compound, system, functional, remark, result
amorphous InGaZnO_x (In/Ga/Zn molar ratio 5/1/3), "Zn atom (bonded to 4 O; 2.50 Å from the defect) at an O vacancy with one H 2.5 Å away (charge -1; as H on metal; the missing O was bonded to 3 In and 1 Zn; the metals nearest to the vacant site are In at 1.6 Å, In at 1.8 Å, Zn at 2.7 Å, In at 2.7 Å and In at 3.3 Å)", HSE06 on r2SCAN geometries, "such values missed their lab check; a learned potential made the glass; metals trap two of the electrons, and in HSE06 such forms are almost never as stable as charge +1", quadrupole coupling C_Q of ⁶⁷Zn -37.7 MHz
amorphous InGaZnO_x (In/Ga/Zn molar ratio 3/2/1), "O atom (neighbours In at 2.13 Å (which has 5 O), In at 2.29 Å (5 O), In at 2.32 Å (6 O), In at 2.33 Å (5 O); 2.4 Å from the defect) at an O vacancy (charge 0; the missing O was bonded to 3 In; nearest metals In at 1.9 Å, In at 1.9 Å, In at 2.5 Å, In at 3.0 Å and Ga at 3.4 Å), 1 eV broadening, energy scale calibrated to ZnO's measured peak", r2SCAN with a full core hole, not checked against measurements; a learned potential made the glass, peak cross-section of the O K-edge absorption (1st of 5 peaks) 1.21 Mb; peak cross-section of the O K-edge absorption (2nd of 5 peaks) 0.60 Mb; peak cross-section of the O K-edge absorption (3rd of 5 peaks) 0.59 Mb; peak cross-section of the O K-edge absorption (4th of 5 peaks) 0.58 Mb; peak cross-section of the O K-edge absorption (5th of 5 peaks) 0.37 Mb